a-InGaZnO (In:Ga:Zn = 2:1:3), O atom (bonded to 3 In and 1 Zn; 3.08 Å from the defect) at an O vacancy (charge +2; the missing O was bonded to 2 In and 2 Zn; nearest metals Zn at 2.5 Å, Zn at 2.5 Å, In at 2.5 Å, In at 3.0 Å and Zn at 3.1 Å) by r2SCAN (remark: not checked against measurements; a learned potential made the glass; without the cell's charged background, about 0.2 eV higher per unit of positive charge; with the core hole its sign may differ) => ΔEB(O 1s, initial state) with respect to the pristine-film O average 0.07 eV, defect-induced initial-state shift in the O 1s binding energy of the same atom 0.17 eV
a-InGaZnO (In:Ga:Zn = 1:1:4), O atom (bonded to 1 In and 3 Zn; 2.84 Å from the defect) at interstitial H (charge +1; as a hydroxyl; nearest metals Zn at 2.5 Å, Zn at 2.5 Å, In at 2.6 Å, Zn at 2.7 Å and In at 2.7 Å) by r2SCAN (remark: not checked against measurements; a learned potential made the glass; includes a lasting rearrangement of the glass; without the cell's charged background, about 0.2 eV higher per unit of positive charge; with the core hole its sign may differ) => ΔEB(O 1s, initial state) with respect to the pristine-film O average 0.31 eV, defect-induced initial-state shift in the O 1s binding energy of the same atom 0.34 eV
a-InGaZnO (In:Ga:Zn = 2:1:1), O atom (bonded to 1 In, 1 Ga and 1 Zn; 3.43 Å from the defect) at interstitial H (charge -1; as H on metal; nearest metals In at 1.7 Å, In at 2.1 Å, Zn at 2.5 Å, In at 3.2 Å and In at 3.4 Å) by r2SCAN (remark: not checked against measurements; a learned potential made the glass; usually not the lowest form at this charge; includes a lasting rearrangement of the glass; without the cell's charged background, about 0.2 eV higher per unit of positive charge; with the core hole its sign may differ) => ΔEB(O 1s, initial state) with respect to the pristine-film O average -0.42 eV, defect-induced initial-state shift in the O 1s binding energy of the same atom -0.23 eV
amorphous In-Ga-Zn oxide (In:Ga:Zn = 3:1:1), O atom (bonded to 3 In; to 4 In without the defect; 2.72 Å from the defect) at interstitial H (charge +1; as a hydroxyl; nearest metals Zn at 2.5 Å, In at 2.7 Å, Zn at 2.7 Å, In at 2.8 Å and Zn at 2.8 Å) by r2SCAN (remark: not checked against measurements; a learned potential made the glass; without the cell's charged background, about 0.2 eV higher per unit of positive charge; with the core hole its sign may differ) => ΔEB(O 1s, initial state) with respect to the pristine-film O average -0.12 eV, defect-induced initial-state shift in the O 1s binding energy of the same atom -0.10 eV
a-InGaZnO₄ obtained at a quenching rate of 3 K ps⁻¹, O atom (bonded to 2 In, 1 Ga and 1 Zn; 2.43 Å from the defect) at interstitial H (charge +1; as a hydroxyl; nearest metals Zn at 2.4 Å, Zn at 2.4 Å, In at 2.5 Å, Ga at 2.6 Å and Ga at 2.9 Å) by r2SCAN (remark: not checked against measurements; a learned potential made the glass; includes a lasting rearrangement of the glass; without the cell's charged background, about 0.2 eV higher per unit of positive charge; with the core hole its sign may differ) => ΔEB(O 1s, initial state) with respect to the pristine-film O average -0.41 eV, defect-induced initial-state shift in the O 1s binding energy of the same atom -0.08 eV
a-InGaZnO (In:Ga:Zn = 2:2:1), O atom (bonded to 4 In; 3.04 Å from the defect) at interstitial H (charge +1; as a hydroxyl; nearest metals Ga at 2.5 Å, Ga at 2.5 Å, In at 2.6 Å, Ga at 2.7 Å and In at 3.1 Å) by r2SCAN (remark: not checked against measurements; a learned potential made the glass; without the cell's charged background, about 0.2 eV higher per unit of positive charge; with the core hole its sign may differ) => ΔEB(O 1s, initial state) with respect to the pristine-film O average 0.22 eV, defect-induced initial-state shift in the O 1s binding energy of the same atom 0.02 eV
a-InGaZnO (In:Ga:Zn = 2:1:2), O atom (bonded to 1 In, 1 Ga and 1 Zn; 3.68 Å from the defect) at an O vacancy (charge +2; the missing O was bonded to 2 In, 1 Ga and 1 Zn; nearest metals Zn at 2.0 Å, Ga at 2.4 Å, In at 2.4 Å, In at 2.4 Å and Zn at 3.2 Å) by r2SCAN (remark: not checked against measurements; a learned potential made the glass; includes a lasting rearrangement of the glass; without the cell's charged background, about 0.2 eV higher per unit of positive charge; with the core hole its sign may differ) => ΔEB(O 1s, initial state) with respect to the pristine-film O average -0.12 eV, defect-induced initial-state shift in the O 1s binding energy of the same atom -0.14 eV
amorphous In-Ga oxide (In:Ga = 3:1), O atom (bonded to 4 In; to 3 In without the defect; 3.67 Å from the defect) at an O vacancy holding one H (charge -1; as H on metal; the missing O was bonded to 1 In and 2 Ga; nearest metals Ga at 1.8 Å, In at 2.0 Å, Ga at 2.7 Å, Ga at 3.0 Å and Ga at 3.5 Å) by r2SCAN (remark: not checked against measurements; a learned potential made the glass; it may ionize in a larger cell; metals trap two of the electrons, and in HSE06 such forms are almost never as stable as charge +1; without the cell's charged background, about 0.2 eV higher per unit of positive charge; with the core hole its sign may differ) => ΔEB(O 1s, initial state) with respect to the pristine-film O average -0.50 eV, defect-induced initial-state shift in the O 1s binding energy of the same atom -0.09 eV
a-In-Ga-O (cation ratio In:Ga = 1:1), O atom (neighbours Ga at 1.86 Å (which has 5 O), In at 2.10 Å (5 O), In at 2.17 Å (6 O), Ga at 2.31 Å (5 O)), undefected host, quenched structure no. 2 by r2SCAN (remark: not checked against measurements; a learned potential made the glass) => ΔEB(O 1s, initial state) with respect to the pristine-film O average 0.08 eV
a-InGaZnO (In:Ga:Zn = 1:3:6), O atom (bonded to 1 Ga and 3 Zn; 2.92 Å from the defect) at an O vacancy holding two H (charge 0; as two H on metals; the missing O was bonded to 1 Ga and 3 Zn; nearest metals Zn at 2.0 Å, Zn at 2.1 Å, Ga at 2.6 Å, Zn at 2.8 Å and Zn at 3.3 Å) by r2SCAN (remark: not checked against measurements; a learned potential made the glass; with the core hole its sign may differ) => ΔEB(O 1s, initial state) with respect to the pristine-film O average 0.11 eV, defect-induced initial-state shift in the O 1s binding energy of the same atom -0.03 eV
a-Ga-Zn-O (cation ratio Ga:Zn = 1:1), O atom (bonded to 1 Ga and 2 Zn; 3.68 Å from the defect) at an O vacancy holding two H (charge 0; as two H on metals; the missing O was bonded to 2 Ga and 1 Zn; nearest metals Ga at 1.8 Å, Zn at 1.9 Å, Ga at 2.2 Å, Zn at 3.2 Å and Ga at 3.2 Å) by r2SCAN (remark: not checked against measurements; a learned potential made the glass; with the core hole its sign may differ) => ΔEB(O 1s, initial state) with respect to the pristine-film O average -0.28 eV, defect-induced initial-state shift in the O 1s binding energy of the same atom -0.01 eV
a-InGaZnO (In:Ga:Zn = 1:1:2), O atom (of a hydroxyl; neighbours Ga at 1.90 Å (which has 4 O), Zn at 2.07 Å (5 O); H at 0.978 Å; 0.98 Å from the defect) at interstitial H (charge +1; as a hydroxyl; nearest metals Ga at 2.4 Å, Zn at 2.6 Å, Zn at 2.8 Å, Ga at 2.8 Å and In at 3.0 Å) by r2SCAN (remark: not checked against measurements; a learned potential made the glass; without the cell's charged background, about 0.2 eV higher per unit of positive charge; with the core hole its sign may differ) => ΔEB(O 1s, initial state) with respect to the pristine-film O average 1.19 eV, defect-induced initial-state shift in the O 1s binding energy of the same atom 1.63 eV
a-InGaZnO (In:Ga:Zn = 1:2:1), O atom (bonded to 1 In, 2 Ga and 1 Zn; 3.96 Å from the defect) at interstitial H (charge -1; as a hydroxyl; nearest metals Ga at 2.4 Å, Zn at 2.5 Å, Zn at 2.5 Å, In at 2.6 Å and Ga at 2.8 Å) by r2SCAN (remark: not checked against measurements; a learned potential made the glass; metals trap two of the electrons, and in HSE06 such forms are almost never as stable as charge +1; without the cell's charged background, about 0.2 eV higher per unit of positive charge; with the core hole its sign may differ) => ΔEB(O 1s, initial state) with respect to the pristine-film O average 0.21 eV, defect-induced initial-state shift in the O 1s binding energy of the same atom 0.06 eV
a-InGaZnO (In:Ga:Zn = 5:1:6), O atom (bonded to 4 In; 3.97 Å from the defect) at interstitial H (charge -1; as a hydroxyl; nearest metals Zn at 2.4 Å, In at 2.6 Å, In at 2.8 Å, In at 2.9 Å and In at 3.1 Å) by r2SCAN (remark: not checked against measurements; a learned potential made the glass; metals trap two of the electrons, and in HSE06 such forms are almost never as stable as charge +1; includes a lasting rearrangement of the glass; without the cell's charged background, about 0.2 eV higher per unit of positive charge; with the core hole its sign may differ) => ΔEB(O 1s, initial state) with respect to the pristine-film O average 0.47 eV, defect-induced initial-state shift in the O 1s binding energy of the same atom -0.18 eV
a-InGaZnO (In:Ga:Zn = 10:1:1), O atom (bonded to 4 In; 3.05 Å from the defect) at an O vacancy (charge +2; the missing O was bonded to 3 In; nearest metals In at 2.3 Å, In at 2.5 Å, In at 3.0 Å, In at 3.2 Å and In at 3.5 Å) by r2SCAN (remark: not checked against measurements; a learned potential made the glass; without the cell's charged background, about 0.2 eV higher per unit of positive charge; with the core hole its sign may differ) => ΔEB(O 1s, initial state) with respect to the pristine-film O average 0.14 eV, defect-induced initial-state shift in the O 1s binding energy of the same atom 0.09 eV
a-Ga-Zn-O (cation ratio Ga:Zn = 1:2), O atom (bonded to 1 Ga and 2 Zn; 3.35 Å from the defect) at interstitial H (charge -1; as a hydroxyl; nearest metals Zn at 2.5 Å, Zn at 2.7 Å, Zn at 2.8 Å, Ga at 2.9 Å and Ga at 3.0 Å) by r2SCAN (remark: not checked against measurements; a learned potential made the glass; it may ionize in a larger cell; metals trap two of the electrons, and in HSE06 such forms are almost never as stable as charge +1; without the cell's charged background, about 0.2 eV higher per unit of positive charge; with the core hole its sign may differ) => ΔEB(O 1s, initial state) with respect to the pristine-film O average -0.28 eV, defect-induced initial-state shift in the O 1s binding energy of the same atom -0.01 eV